Calculated properties

Formula & Symmetry & Case & Method & Remark & Result \\
\hline
gas-phase oxidative addition Pt(CH3)2(cod) + H2O → PtH(CH3)2(cod)(OH) & - & cod: 1,5-cyclooctadiene & ωB97X-D3(BJ) & the path may end in a higher isomer of the product & molar reaction entropy ΔrS at T = 298 K and p = 1 bar -147.6 J/(mol K); ΔZPE_rxn 9.3 kJ/mol \\
InGaZnO₄ in the amorphous state & - & O atom (bonded to 4 In; 2.46 Å from the defect) at an O vacancy holding one H (charge +1; as H on metal; the missing O was bonded to 3 In and 1 Zn; nearest metals Zn at 2.1 Å, In at 2.1 Å, In at 2.6 Å, In at 2.8 Å and Ga at 3.0 Å) & HSE06 on r²SCAN geometries & such values missed their lab check; a learned potential made the glass; the structure isn't a minimum in HSE06 & oxygen-17 quadrupolar coupling C_Q -3.02 MHz \\
F_O in amorphous In-Ga-Zn-O (In:Ga:Zn = 1:3:6) & - & at an O site originally bonded to In at 2.12 Å, Zn at 2.15 Å, In at 2.29 Å, In at 2.41 Å & HSE06 hybrid DFT & a learned potential made the glass; not checked against measurements; one site in one model & reaction energy for filling the oxygen vacancy with ½F₂ (charge state 0 → +1, Fermi level at the CBM, negative if favorable) -4.30 eV; reaction energy for filling the oxygen vacancy with ½F₂ (charge state +2 → +1, Fermi level at the CBM, negative if favorable) -4.33 eV \\
the gas-phase dissociative ionization e⁻ + ReO2(OMe) → ReO2 + OCH3⁺ (rearranged) + 2 e⁻ & - & - & ωB97M-V//ωB97X-D3(BJ) & not checked against measurements & thermochemical threshold at 0 K 11.99 eV \\
gas-phase reaction Hf(OEt)4 → HfH(OEt)3 + MeCHO & - & - & ωB97M-V & - & magnitude of the imaginary frequency at the transition state 108 cm⁻¹; d(C-H) of the breaking bond in the transition state 2.109 Å; d(Hf-O) of the breaking bond in the transition state 2.376 Å; interatomic distance between hafnium and hydrogen in the transition state, for the bond that forms 1.907 Å \\
Sc-doped wurtzite AlN with Sc on 33.3% of cation sites & - & (0001) film at +1% biaxial strain, one quasi-random Al32Sc16N48 cell, single domain & GGA-PBEsol & not checked against measurements & elastic tensor component C11 290 GPa; elastic tensor component C12 145 GPa; elastic tensor component C13 132 GPa; elastic tensor component C33 160 GPa; elastic tensor component C44 105 GPa \\
a Ga dangling bond (backed by two As and one O) near the interface of Al2O3 on cation-terminated In0.5Ga0.5As(001) & - & 0.5 Å into the In0.5Ga0.5As from interface 1, the upper cation-terminated (001) face of In0.5Ga0.5As against Al2O3, total charge 0, reaction: Ga-H → bare Ga + H in a nearby bond & HISS & one path at one site in one model; the bonds that change differ from those named; the products have a lower arrangement; not checked against measurements & reverse reaction barrier 0.51 eV; energy difference between final and initial states, E_f − Ei 1.45 eV \\
near-interface oxygen vacancy in a-Al₂O₃/a-InGaZnO₄ & - & 2.5 Å into the amorphous InGaZnO4 from interface 2, total charge +1, reaction: H in the O vacancy → the vacancy + H on a nearby anion & r2SCAN meta-GGA & one path at one site in one model; an end point may not be fully relaxed; may include a change elsewhere in the stack; the end is hardly a minimum; more than one step, with one saddle converged; the products have a lower arrangement; not checked against measurements & reverse reaction barrier 0.02 eV \\
gaseous Zn(MeCp) & - & name: (methylcyclopentadienyl)zinc & ωB97M-V//ωB97X-D3(BJ) & - & proportion of Zn 4s character in the extra electron's orbital at the rearranged anion geometry 69 %; proportion of C 2p character in the extra electron's orbital at the rearranged anion geometry 26 %; rms radius of the added electron's orbital after rearrangement of the anion 2.2 Å \\
cyclo[CH(SiCl3)CHCHCHCH] adsorbed on Sc/Si-terminated ScSi(010) (axes c < a < b) & - & - & optB88-vdW//rev-vdW-DF2 & the same calculation in rev-vdW-DF2 missed its lab check; some starts fell apart, so it may be short-lived & adsorption energy ΔE_ads (exothermic negative) -1.99 eV; ΔEf [HCl(g)/SiH₄(g)/CH₄(g)/H₂(g) reference] 1.32 eV \\
[11̄0] STGB Σ99(557) of fcc-Au & - & - & RPBE & the same calculation in r2SCAN missed its lab check; a lower structure may exist; may depend on the cell's size & grain boundary energy per unit area 0.231 J m⁻² \\
amorphous In-Ga-Zn oxide (In:Ga:Zn = 3:1:1) & - & Zn atom (bonded to 4 O; 3.70 Å from the defect) at interstitial H (charge +1; as a hydroxyl; nearest metals Zn at 2.4 Å, Zn at 2.4 Å, In at 2.6 Å, Zn at 2.8 Å and Zn at 2.9 Å) & r2SCAN meta-GGA & such values missed their lab check; a learned potential made the glass & ⁶⁷Zn NMR quadrupolar coupling parameter C_Q -16.2 MHz; EFG tensor asymmetry 0.14 \\
orthorhombic HfSi₂ & Cmcm & 0.2 at.% excess Hf & RPBE + transition-state theory with r²SCAN vibrations & the same calculation in r2SCAN missed its lab check on diffusion in compounds; a lower path may exist & Ea of the formula-unit net-transport diffusivity (not tracer) at 300 °C, ∥ c 2.48 eV; log10 of the mass-transport (not tracer) diffusion coefficient of whole formula units in cm²/s at 100 °C along the c axis -38.8; log10 of the mass-transport (not tracer) diffusion coefficient of whole formula units in cm²/s at 300 °C along the c axis -27.1; log10 of the mass-transport (not tracer) diffusion coefficient of whole formula units in cm²/s at 400 °C along the c axis -23.9 \\
substoichiometric polar Pca2_1 HfO₂ with uncompensated oxygen vacancies occupying 1.56% of the O sublattice & - & clamped to the polar phase's (001) plane at +2% biaxial strain, in its own lowest orientation, Hf32O63 cell & HSE06 on r²SCAN+rVV10 geometries & not checked against measurements & calculated band-gap energy (counting any defect levels) 2.67 eV \\
non-crystalline HfO₂ with 6.7 surface OH groups per square nanometer & - & reaction PH2(tBu) → C4H10P* + H* (by P-H scission, with the H going to the surface's O; PH2(tBu) = (tert-butyl)phosphine), 1.19 nm² cell, gas at 10 Pa & transition-state theory on r²SCAN+rVV10 & this method missed its lab check on sticking probabilities; a by-product's leaving isn't counted; one patch of a glass that a learned potential made; other bonds change too; the product can fall back, so it assumes a further step that takes 1 s & log10 of the net rate per site in s⁻¹ at 150 °C, for this reaction in the absence of competing ones -12.9; log10 of the net rate per site in s⁻¹ at 250 °C, for this reaction in the absence of competing ones -13.1; log10 of the net rate per site in s⁻¹ at 350 °C, for this reaction in the absence of competing ones -13.2; log10 of the net rate per site in s⁻¹ at 450 °C, for this reaction in the absence of competing ones -13.2 \\
gaseous RhCl(PF3)2 & - & name: chlorobis(trifluorophosphine)rhodium & ωB97M-V without VV10//ωB97X-D3(BJ) & not checked against measurements & mean static electronic polarizability ⟨α⟩ 14.4 Å^3 \\
Ta on Hf's site in a stack of monoclinic HfO₂(001) between TaC(001) electrodes & - & 3.3 Å from the electrode's outer plane at interface 1, in the monoclinic HfO2, at a site bonded to 1 C + 5 O, 7.5×10¹³ per cm² & r2SCAN meta-GGA & one site in one model; the defect moves or rebonds away from this site; includes another atom's leaving its site & electron transfer to the electrode from the defect (QTAIM/Bader), number of electrons 0.72; d_min of the Ta atom (bond to C) 1.92 Å; Q_Bader(Ta) 2.63 e \\
gaseous TiCl2(NH3) & - & name: amminedichlorotitanium & ωB97X-D3(BJ) & - & Hirshfeld charge q(Ti) 0.31 e; lowest Hirshfeld partial charge on any Cl atom -0.31 e; max. Hirshfeld charge on one Cl atom -0.30 e; Hirshfeld ligand charge q(NH₃) 0.30 e; unpaired spin population on titanium from Hirshfeld analysis 1.90; minimum stockholder (Hirshfeld) spin population at an individual Cl atom 0.02 \\
m-ZrO₂ (010) slab in vacuum (P21/c, 6 cation layers) & - & with 2 HCl taken up on each face per 27 Å² cell & r²SCAN+rVV10 & not checked against measurements & average bond length d_avg between surface OH and its 2 coordinating cations 2.10 Å; average net charge from Bader analysis of surface OH attached to 2 metal centers -0.66 e \\
dissociation of adsorbed Ta(CH₃)₃Cl₂ into adsorbed Ta(CH₃)₂Cl₂ and CH₃ on the Al-terminated Al₃Ta(110) surface & - & - & rev-vdW-DF2 & this method puts whole depositions too far uphill; an adsorbed state has a lower form, perhaps behind a barrier & ΔE_rxn (species adsorbed separately) -1.88 eV \\
alpha-quartz SiO₂ & P3₂21 & O vacancy (V_O), charge 0, atom: O with 2 Si at 1.61 Å, 3.5 Å from the defect & r²SCAN ΔSCF & such values missed their lab check & change in oxygen 1s binding energy from its perfect-crystal value -0.10 eV; O 1s BE shift due to initial-state effects, relative to the perfect lattice -0.10 eV; screening contribution to the O 1s binding-energy shift with respect to the pristine crystal 0.00 eV \\
GaMe3 adsorbed on hydroxylated α-Al2O3(0001), with 15.3 bridging OH per nm² & - & coverage 0.73 per nm², intact & r²SCAN+rVV10 & - & substrate deformation energy E_def,sub 0.22 eV; deformation energy of the adsorbate 0.51 eV; interaction energy (E_int) of the distorted fragments, adsorbate and surface -1.93 eV; nonlocal dispersion contribution to the adsorption energy -0.40 eV \\
H₂S on Co(0001) with every fcc hollow filled by H & - & coverage 1.19 per nm², intact & vdW-DF2 & not checked against measurements & adsorbate binding energy Eb (more negative = stronger binding) -0.18 eV \\
NO adsorbed on Si-terminated CoSi2(111) precovered with 16.1 Si per nm² & - & 1.12 nm² cell & r²SCAN+rVV10//rev-vdW-DF2 & the same calculation in rev-vdW-DF2 missed its lab check on clean surfaces & adsorption energy ΔE_ads (exothermic negative) -1.10 eV; adsorption energy penalty vs. the clean surface (positive = weaker binding) 0.60 eV \\